First-principles data

PBE0 run on α-Al2O3 (R-3c), vacancy of Al next to interstitial H (remark: the host may rearrange around v_Al–H_i(-4); v_Al–H_i(-4) may not be converged) finished: (2-/4-) defect level above the top of the valence band = 7.61 eV
r2SCAN+rVV10 with HSE06 band edges run on Zn2TeSe (#156), selenium interstitial (remark: further charges may be stable) finished: (0/2-) defect level above the top of the valence band = 1.36 eV, (0/2-) defect level below the bottom of the conduction band = 0.14 eV
HSE06 run on wurtzite BeSe (#186), selenium interstitial finished: (2+/+) defect level above the top of the valence band = 0.27 eV, (2+/+) defect level below the bottom of the conduction band = 3.86 eV, (+/0) defect level above the top of the valence band = 0.49 eV, (+/0) defect level below the bottom of the conduction band = 3.63 eV, (0/2-) defect level above the top of the valence band = 2.95 eV, (0/2-) defect level below the bottom of the conduction band = 1.17 eV
HSE06 run on monoclinic HfO2, tungsten–carbon defect pair (W_Hf–C_O) (remark: the host may rearrange around C_O–W_Hf(+7); C_O–W_Hf(+7) may not be converged; C_O–W_Hf(+5) has rearranged away from the named sites; C_O–W_Hf can rearrange into a lower defect) finished: (7+/5+) defect level above the top of the valence band = 1.52 eV, (7+/5+) defect level below the bottom of the conduction band = 4.16 eV
DD-RSH-CAM run on BaTeS3 (#62), antimony replacing tellurium (remark: further charges may be stable) finished: (+/-) defect level above the top of the valence band = 1.28 eV, (+/-) defect level below the bottom of the conduction band = 1.85 eV
HSE06 run on cubic Sc2O3, scandium vacancy (remark: the host may rearrange around v_Sc(+1)) finished: (+/0) defect level above the top of the valence band = 0.89 eV, (+/0) defect level below the bottom of the conduction band = 4.80 eV
DD-RSH-CAM run on GaAl7N8 (#8), nitrogen vacancy, site 4b at 0.15 0.25 0.17 finished: (3+/2+) defect level above the top of the valence band = 1.32 eV, (3+/2+) defect level below the bottom of the conduction band = 4.73 eV, (2+/+) defect level above the top of the valence band = 1.37 eV, (2+/+) defect level below the bottom of the conduction band = 4.68 eV, (+/0) defect level above the top of the valence band = 4.65 eV, (+/0) defect level below the bottom of the conduction band = 1.40 eV
r2SCAN with HSE06 band edges run on Y6WO12 (#148), hydrogen interstitial defect finished: (+/-) defect level above the top of the valence band = 3.54 eV, (+/-) defect level below the bottom of the conduction band = 1.00 eV